Computed values

Formula; Symmetry; Case; Functional; Result
SnZrSiGeO7; P1; -; HSE03; "calculated min. direct gap 3.962 eV; Voigt–Reuss–Hill shear modulus 58.12 GPa; Hill-averaged Young's modulus 148.7 GPa; Hill-averaged Poisson ratio 0.279; aggregate compressional wave velocity V_P 6.290 km/s; polycrystalline transverse sound velocity 3.483 km/s"
double perovskite LiLa2NbO6; -; +1% biaxial strain parallel to (001); HSE06 hybrid DFT; calculated min. direct gap 5.139 eV